Computed values

H solute at the Σ9(221)[1-10] STGB in bcc Mo (most energetically favourable interstice, solute density of one atom per 0.89 nm²) was studied in r2SCAN (remark: this method missed its lab check), where its E_seg relative to an interstitial site in bulk Mo (negative if bound) equals -0.89 eV.